Calculated properties

## Ti3Ta2MoB4 (Amm2), (100) surface
r2SCAN results
surface energy: 3.36 J/m2

## Sc8Te (I4/mmm), (110) slab
r2SCAN results
surface energy: 0.88 J/m2

## Zr2ON2 (C2/m), (001) slab
r2SCAN results
surface energy: 1.48 J/m2

## alpha-Ga2O3 (R-3c), (10-11) surface
r²SCAN+U results
surface energy: 1.62 J/m2

## Ag2Zn2Al (C2/c), (20-1) slab
r2SCAN results
surface energy: 0.91 J/m2

## Zr2CuGe2 (C2/m), (112) slab
r2SCAN results
surface energy: 1.64 J/m2

## RbBiO3 (R-3), (0001) slab
r2SCAN results
surface energy: 0.21 J/m2

## La2Rh2Cd (P4/mbm), (211) surface
LDA results
surface energy: 1.02 J/m2

## Sc2(SeO3)3 (scandium(III) selenite) (P6_3/m), (10-10) slab
r2SCAN results
surface energy: 0.51 J/m2

## V2Ru3Be (P-3m1), (0001) slab
r2SCAN results
surface energy: 3.40 J/m2

## LaIrSi (P2_13), (100) slab
r2SCAN results
surface energy: 1.58 J/m2

## cubic perovskite SrVO3, (110) slab
r2SCAN results
surface energy: 1.31 J/m2

## Ru2VIn (P4/mmm), (103) slab
r2SCAN results
surface energy: 2.10 J/m2

## Y3PtGe2 (Pnma), (101) surface
r2SCAN results
surface energy: 1.07 J/m2

## Sc3Mg2Os (P-3m1), (01-12) slab
r2SCAN results
surface energy: 1.24 J/m2

## ordered Ta0.5Nb0.5S2 (Pm), (101) slab
r²SCAN+rVV10 results
remark: may be polar
surface energy: 0.80 J/m2

## Ba3Ru2IrO9 (R-3m), (10-11) slab
r2SCAN results
surface energy: 0.84 J/m2

## Ac4GeTe3 (Cmmm), (201) surface
r2SCAN results
surface energy: 0.50 J/m2

## Hf4B3C2 (Cmcm), (010) surface
r²SCAN+rVV10 results
surface energy: 2.41 J/m2

## Ca2YSbO6 (R-3), (10-14) slab
r2SCAN results
surface energy: 1.37 J/m2

## Ag6AuSn (Pmm2), (001) slab
r²SCAN+rVV10 results
surface energy: 1.07 J/m2

## Cu3Al2 (R-3m), (11-20) surface
r2SCAN results
surface energy: 1.32 J/m2

## MgRh2Ge (Fm-3m), (331) slab
r2SCAN results
surface energy: 1.48 J/m2

## AlB2-type titanium diboride (P6/mmm), (10-11) slab
PBEsol results
surface energy: 3.50 J/m2

## o-CsCu5S3, (100) slab
r2SCAN results
surface energy: 0.33 J/m2

## Cu2InAlSeS3 (P1), (1-10) surface
r²SCAN+rVV10 results
surface energy: 0.67 J/m2

## β-tetraphosphorus pentasulfide, (110) slab
r²SCAN+rVV10 results
surface energy: 0.18 J/m2

## Ti2GaO (P63/mmc), (10-12) surface
r2SCAN results
surface energy: 1.58 J/m2

## K2Sn2S3 (I2_13), (110) slab
r²SCAN+rVV10 results
surface energy: 0.31 J/m2

## NaBi5Ta4O18 (Cm), (111) surface
r2SCAN results
surface energy: 0.90 J/m2

## C2SO4F4 (P2_1/c), (20-1) slab
r²SCAN+rVV10 results
surface energy: 0.12 J/m2

## Sc5As4Te (Immm), (010) slab
r2SCAN results
surface energy: 0.59 J/m2